{"compound": "RbCuMnTe2", "space_group": "I-4m2", "system": "-2.4% uniaxial strain along [001]", "method": "SCAN+rVV10", "largest single-site spin moment (m_max) [μB]": 4.284, "total energy per atom referenced to zero strain [meV atom⁻¹]": 1.581, "σ_uniaxial (tensile > 0) [GPa]": -0.707}